Task: estimate the DFT-r2SCAN result for Zn2Ga2Al3 (#12).
Answer: E_f 0.07 eV atom⁻¹

Task: estimate the DFT-r2SCAN result for Ti3TaSn2C2 (#156).
Answer: E_f -0.71 eV atom⁻¹

Q: What does DFT-r2SCAN give for MgAgAl4 (C2/m)?
A: The E_f is 0.03 eV atom⁻¹.

Q: What does DFT-r2SCAN give for BaSrAu10 (#47)?
A: The E_f is -0.49 eV atom⁻¹.

Task: estimate the r²SCAN+rVV10 result for TlBiCdSe3 (#11).
Answer: E_f -0.52 eV atom⁻¹

Q: What does r²SCAN+U+rVV10 give for Mn5SnBr12 (C2/m)?
A: The E_f is -1.17 eV atom⁻¹.

Q: What does DFT-r2SCAN give for CeNiSi (#109)?
A: The E_f is -0.74 eV atom⁻¹.

Task: estimate the DFT-r2SCAN result for AgHgGe2O6 (C2/c).
Answer: E_f -1.15 eV atom⁻¹

Q: What does DFT-r2SCAN give for LaRhIn2 (#63)?
A: The E_f is -0.77 eV atom⁻¹.

Task: estimate the DFT-r2SCAN result for Ca8RhSn2 (#12).
Answer: E_f -0.48 eV atom⁻¹

Q: What does DFT-r2SCAN give for Y2Ta4Ga3N3 (#15)?
A: The E_f is -0.95 eV atom⁻¹.

Q: What does DFT-r2SCAN give for Lu2CoAl3 (#194)?
A: The E_f is -0.51 eV atom⁻¹.

Q: What does r²SCAN+U give for CdInCrO4 (#74)?
A: The E_f is -1.92 eV atom⁻¹.

Q: What does r²SCAN+U give for Na2Ni(SO4)2·4H2O (P21/c)?
A: The E_f is -1.49 eV atom⁻¹.

Task: estimate the r²SCAN+rVV10 result for MgCdSe2 (#122).
Answer: E_f -1.09 eV atom⁻¹

Task: estimate the DFT-r2SCAN result for LiCuZn6 (#25).
Answer: E_f -0.12 eV atom⁻¹